With DFT-PBEsol, we obtain for Ni5Pd30B4 [I4/m] a rigidity modulus of 57 GPa and a modulus of elasticity of 156 GPa. With DFT-r2SCAN, we obtain for rhombohedral CuMnP [R-3m, No. 166] a ρ<sub>calc</sub> of 5.66 g/cc and a ΔE vs. competing phases of 28 meV/atom. With DFT-r2SCAN, we obtain for hexagonal BaGeO<sub>3</sub> [P6<sub>3</sub>/mmc, No. 194] an enthalpy of formation of -2.39 eV per atom. With DFT-r2SCAN, we obtain for tetragonal GeN<sub>2</sub> [I-4m2, No. 119] an enthalpy of formation of 0.59 eV per atom.